First-principles data

We ran LAK on r²SCAN geometries on an H atom (neighbours Zn at 1.61 Å (which has 3 O), In at 2.02 Å (4 O); nearest O at 2.59 and 2.65 Å) at an O vacancy holding one H (charge -1; as H on metal; the missing O was bonded to 2 In, 1 Ga and 1 Zn; nearest metals In at 1.3 Å, In at 2.1 Å, Ga at 2.3 Å, Zn at 2.7 Å and Ga at 3.4 Å) in amorphous InGaZnO4 (cooled at 3 K/ps) (remark: such values missed their lab check, which had only other elements; a learned potential made the glass; metals trap two of the electrons, and in HSE06 such forms are almost never as stable as charge +1) and found that its nuclear quadrupole coupling constant C_Q of ²H is 0.064 MHz and its electric field gradient asymmetry parameter is 0.23.